Calculated properties

1. ZnPd₆W (#123): PBEsol density of states N(E) averaged over approximately E_F ± 0.4 eV 0.471 states/eV per atom
2. Al₄NiPtRu₂ (#99), (110) face, 6.4 Å thick film: HSE06 (remark: doubtful: it includes the strain energy of another functional's geometry) surface energy per unit area 1.98 J/m^2
3. Sc₇BCl₁₂ (#148), titanium dopant on a scandium site (Ti_Sc) (next to 6 Cl), 1 out of 14: r²SCAN lattice parameter a 13.12 Å, unit-cell edge length c 8.859 Å, average distance from the impurity site to the 6 nearest atoms 2.542 Å, ΔV/V (per-atom volumes) 0.329 %
4. CdC2O4 (P21/c): HSE06 lattice parameter a 5.924 Å, unit cell dimension b 5.404 Å, unit-cell edge length c 6.489 Å, ∠(a, c) of the conventional cell 124.2 °